When GdIBr [R3m] is calculated with r2SCAN+rVV10, the shear elastic modulus is 13 GPa and the Young's modulus of elasticity is 34 GPa.

When Li2Sr2O3 [I4/mmm] is calculated with DFT (r2SCAN), the net magnetization is 0.0 μ_B/atom.

We ran r2SCANh on Li7Mn20O40 [Cm] and found that its enthalpy of formation is -2.0 eV per atom.

When HfCuAg2 [Cmcm] is calculated with DFT (r2SCAN), the net magnetization is 0.0 μ_B/atom.